DFT results

At the r²SCAN level, GaIn3NSb3 (Pm) (remark: without LO-TO splitting) shows a highest zone-center phonon of 462 cm-1.

At the r2SCAN+D3(BJ)-ATM level, TiZrGe2O8 (Immm) (remark: doubtful: the cell and its end members may not have kept one structure) shows an energy of mixing from TiGeO4 and ZrGeO4 in the Cmmm structure of 7.485 meV/atom.

According to r2SCAN0, CdPb3STe3 (R3m) has a calculated smallest direct gap of 1.912 eV.

According to DSH+SOC, cubic calcium indium sulfide has a calculated band gap of 3.28 eV. Experimentally, it has a band gap of 1.98 eV.

At the GGA-PBEsol level, ZnHg2MgTe4 (Pmm2) shows a hole mass (harmonic mean over directions) of 0.085 m_e, a shear modulus (Hill average) of 14.98 GPa, a Young's modulus (Hill average) of 40.15 GPa, a highest zone-centre vibration of the computed cell of 248.1 cm⁻¹, a Poisson's ratio (Hill average) of 0.340 and a longitudinal speed of sound in a polycrystal of 3.108 km/s.

According to BLYP, SnGeO4 (P-421m) has a volume of 11.5 Å³/atom.

According to LDA+U, CdZn7Te8 (P3m1) has an electron effective mass of 0.08 m_e.

At the r2SCAN-L level, Al4Ni3Cu (Cmmm) shows a volume of 12.1 Å³/atom.